[RPBE ΔSCF on r2SCAN+rVV10 geometries] pristine RuAl(110), surface Ru atom (bonded to 6 Al and 4 Ru, and to Cl of the adsorbate; 0.1 Å above the adsorbate-free surface's top heavy atom) beside intact adsorbed SiMe3Cl, surface coverage 1.00 nm⁻² (remark: its lab check passed, but had no case like this; at best metastable, as a reacted form is lower): Ru 3d5/2 binding energy shift relative to the substrate peak = 0.03 eV